Computed values

hexagonal LiH (lithium hydride) (P6₃/mmc)
functional: DD-r2SCANH
excess of the least direct gap over the band gap by DD-r2SCANH: 1.41 eV

orthorhombic BiVO₄ (BVO) (Pnc2)
functional: DD-r2SCANH with spin-orbit coupling
excess of the least direct gap over the band gap by DD-r2SCANH: 0.16 eV

tetragonal HgBeTe₂ (I4̄2d)
functional: DD-r2SCANH with spin-orbit coupling
excess of the least direct gap over the band gap by DD-r2SCANH: 0.00 eV

KTlGa2Te3 (P2/m)
functional: DD-r2SCANH with spin-orbit coupling
excess of the least direct gap over the band gap by DD-r2SCANH: 0.02 eV

K2NaSbSeS3 (Pnma)
functional: DD-r2SCANH with spin-orbit coupling
excess of the least direct gap over the band gap by DD-r2SCANH: 0.00 eV

tetragonal MgAl₂SiN₄ (I4̄2m)
functional: DD-r2SCANH
excess of the least direct gap over the band gap by DD-r2SCANH: 0.20 eV

triclinic Cs₅TlSc₂(BO₃)₄ (P1̄)
functional: DD-r2SCANH with spin-orbit coupling
excess of the least direct gap over the band gap by DD-r2SCANH: 0.08 eV

triclinic Ga₈Te₇Se₅ (P1)
functional: DD-r2SCANH with spin-orbit coupling
excess of the least direct gap over the band gap by DD-r2SCANH: 0.05 eV

zircon-type scandium orthophosphate
functional: DD-r2SCANH
excess of the least direct gap over the band gap by DD-r2SCANH: 0.29 eV

trigonal Mg₂Sb₃(BF₄)₄F₉ (P3)
functional: DD-r2SCANH with spin-orbit coupling
excess of the least direct gap over the band gap by DD-r2SCANH: 0.03 eV

tetragonal AgGaTe₂ (silver gallium telluride) (I4̄2d)
functional: DD-r2SCANH with spin-orbit coupling
excess of the least direct gap over the band gap by DD-r2SCANH: 0.00 eV

Al2PN (I-42d)
functional: DD-r2SCANH
excess of the least direct gap over the band gap by DD-r2SCANH: 0.22 eV

trigonal CuSi₂P₃ (P3₁)
functional: DD-r2SCANH with spin-orbit coupling
excess of the least direct gap over the band gap by DD-r2SCANH: 0.31 eV

hexagonal Ga₃Mo₂S₇ (P6̄)
functional: DD-r2SCANH with spin-orbit coupling
excess of the least direct gap over the band gap by DD-r2SCANH: 0.28 eV

CuGaTi2O6 (C2/m)
functional: DD-r2SCANH with spin-orbit coupling
excess of the least direct gap over the band gap by DD-r2SCANH: 0.19 eV

tetragonal Ba₂Ca₂Sb₂O (I4/mmm)
functional: DD-r2SCANH with spin-orbit coupling
excess of the least direct gap over the band gap by DD-r2SCANH: 0.00 eV